[PET-OMat-S (machine-learned potential)] Pd₂Ni₂In₂BiSb (Pm): shear modulus (Hill average) = 24.46 GPa, Young's modulus (Hill average) = 67.44 GPa, Poisson's ratio (Hill average) = 0.379, longitudinal speed of sound in a polycrystal = 3.662 km/s, transverse speed of sound in a polycrystal = 1.619 km/s, elastic Debye temperature = 201.1 K
[r2SCAN meta-GGA] K₂ThF₆ (P6̄2m): shear modulus (Hill average) = 21.95 GPa, Young's modulus (Hill average) = 57.41 GPa, elastic constant C11 = 73.51 GPa, elastic constant C12 = 37.58 GPa, elastic constant C13 = 24.73 GPa
[MACE-MPA-0 (machine-learned potential)] Sc₃ZnS (Cmcm): shear modulus (Hill average) = 35.85 GPa, Young's modulus (Hill average) = 92.52 GPa, Poisson's ratio (Hill average) = 0.290, longitudinal speed of sound in a polycrystal = 5.657 km/s, transverse speed of sound in a polycrystal = 3.075 km/s, elastic Debye temperature = 374.1 K
[MACE-MPA-0 (machine-learned potential)] Ir₃Ni (R3̄m): shear modulus (Hill average) = 169.7 GPa, Young's modulus (Hill average) = 436.9 GPa, elastic constant C11 = 638.2 GPa, elastic constant C12 = 251.9 GPa, elastic constant C13 = 197.4 GPa, elastic constant C33 = 536.2 GPa